Calculated properties

- rhombohedral Cu<sub>2</sub>Pt<sub>3</sub> (#166): PET-OMAD-S (machine-learned potential) (remark: without LO-TO splitting) highest Γ-point phonon frequency 237 1/cm
- tetragonal WTl<sub>4</sub>O<sub>5</sub> (#79): SevenNet-l3i5 (machine-learned potential) (remark: doubtful; without LO-TO splitting) highest Γ-point phonon frequency 678 1/cm
- monoclinic NS<sub>3</sub>F (#7): PET-MAD-S 1.6+D3(BJ) (machine-learned potential) (remark: without LO-TO splitting) highest Γ-point phonon frequency 1124 1/cm
- IrPbTe4 (P2/m): rVV10 (remark: without LO-TO splitting) highest Γ-point phonon frequency 150 1/cm